CuRhIrSc3 (space group #12)
functional: SevenNet-0 (machine-learned potential)
volume: 17.2 Å³ per atom

SnAg2STe2 (100) (space group #36), 19.9 Å film
functional: rev-vdW-DF2
ionization energy: 4.96 eV

CoScH3 (100) (space group #63), 3.4 Å film
functional: PBEsol
magnetic moment: 0.20 μB per atom

LaCO (space group C2/m), P substituting for C, 1 in 8
functional: PBEsol
substitution energy: 1.03 eV

Rh3ScY2, (010)-oriented film, about 14 Å thick ({110} on the underlying cubic axes)
functional: PBEsol
remark: doubtful
density of states within about 0.2 eV of the Fermi level: 0.600 states/eV per atom

RhAsTe (001) (space group #198), 15.4 Å film
functional: HSE06
ionization energy: 5.21 eV

MgZn2N2 (space group P-3m1)
functional: r2SCAN+D3(BJ)
volume: 10.7 Å³ per atom

V2Sr2BaO8 (space group #160)
functional: PBEsol
volume: 14.6 Å³ per atom

GaIn5Te4Se2 (space group #156)
functional: r2SCAN+SOC
density of states within about 0.4 eV of the Fermi level: 0.409 states/eV per atom

CeNaSe2 (11-20) (space group #166), 12.7 Å film
functional: PBEsol
mean distance to the nearest neighbour: 2.877 Å
distance between the film's outermost nuclei: 10.60 Å
shortest distance between two atoms: 2.813 Å

Rh4Mg8Ca (space group #12), neutral B_i, 26-atom cell, from the pure elements
functional: r2SCAN
formation energy: 0.59 eV

Au2MnMg (space group #225)
functional: PBEsol
elastic constant C12: 107.9 GPa
elastic constant C44: 71.73 GPa
largest spin moment on one atom: 3.940 μB
Poisson's ratio (Hill average): 0.365

Cu5Pt4 (100) (space group #139), 11.8 Å film
functional: r2SCAN
density of states within about 0.2 eV of the Fermi level: 0.655 states/eV per atom

ScNiSn (space group Pnma), (100) surface, 9.9 Å film
functional: r2SCAN
surface energy: 1.60 J/m²

Sn2Zn3Ni2 (space group #194), neutral V_Zn (9-fold site), 42-atom cell, from the pure elements
functional: r2SCAN+rVV10
remark: doubtful: it includes the strain energy of another functional's geometry
formation energy: 1.23 eV

Ni3Sb (space group Pm-3m), (111) surface, 8.5 Å film
functional: PBEsol+DMFT
largest lasting moment of a d shell in the paramagnet: 0.161 μB
largest instantaneous moment of a d shell: 0.998 μB
mass enhancement of the quasiparticles: 1.628

Zr5Se3S (space group Cm)
functional: MACE-MPA-0 (machine-learned potential)
bulk modulus: 82 GPa

HfCuGe2 (space group P4/nmm)
functional: r2SCAN
lattice constant a: 3.768 Å
lattice constant c: 9.089 Å
density: 9.969 g/cm³
mean distance to the nearest neighbour: 2.592 Å
shortest distance between two atoms: 2.461 Å

TlScCs2I6 (space group #148), Se_I, 1 in 18
functional: r2SCAN
mean distance from the doped site to its nearest neighbour: 2.573 Å
change in volume per atom: -2.465 %

Nb2Y2C3 (space group #2)
functional: optB88-vdW
density of states within about 0.4 eV of the Fermi level: 0.473 states/eV per atom

Zn3Ca2Sr (110) (space group #123), 7.8 Å film
functional: r2SCAN+rVV10
calculated band gap: 0.00 eV

MnTiO4 (space group #13), neutral V_Ti, 24-atom cell
functional: r2SCAN
remark: not the ground state
mean outward shift of the defect site's first shell of neighbours: 0.123 Å
largest shift of a host atom: 0.242 Å

Au4ScCa, (110)-oriented film, about 10 Å thick, with Ag for the outermost Au
functional: HISS
work function: 3.56 eV

PdLa2Ca (100) (space group #62), 11.1 Å film
functional: vdW-DF3-opt1
work function: 2.89 eV

GaPdSc (001) (space group #62), 11.2 Å film
functional: r2SCAN
surface energy: 1.89 J/m²

PbLa2I2 (space group #164)
functional: LDA
remark: doubtful: the gap is so narrow that the bands may be inverted
electron effective mass: 0.27 electron masses

Al2ZnBa2 (space group #12), Hg_Zn, 1 in 7
functional: LDA
density of states within about 0.4 eV of the Fermi level: 0.780 states/eV per atom

MoSTe (space group #156), neutral Mo_Te (site 1 of 3), 36-atom cell, from the pure elements
functional: SevenNet-l3i5 (machine-learned potential)
remark: doubtful: it includes the strain energy of another functional's geometry
formation energy: 2.26 eV

AuPdZr4 (space group #123)
functional: r2SCAN+SOC
density of states within about 0.4 eV of the Fermi level: 0.605 states/eV per atom

Pd5AuAl6 (space group P2/m), (001) surface, 6.5 Å film
functional: HSEsol
remark: doubtful: it includes the strain energy of another functional's geometry
surface energy: 1.49 J/m²

Cu7Pt2Co3 (space group #10)
functional: r2SCAN
density of states within about 0.4 eV of the Fermi level: 0.452 states/eV per atom
spin polarisation near the Fermi level: -34.73 %
largest spin moment on one atom: 2.042 μB
energy of mixing from Co5Cu7 and Pt5Cu7 in the Cmmm structure: -52.03 meV/atom

RuSbP (100) (space group #31), 12.1 Å film
functional: r2SCAN
remark: doubtful: it includes the strain energy of another functional's geometry
surface energy: 1.42 J/m²